The etch step (*Ge)GeHCl2 + HCl(g) → *GeH + GeHCl3(g) (HCl breaking the last Ge-Ge back bond) on Ge(111), with one H on each top Ge atom (1.25 nm² cell) was studied in r2SCAN+rVV10, where its length of the new Ge-H bond in the product equals 1.54 Å.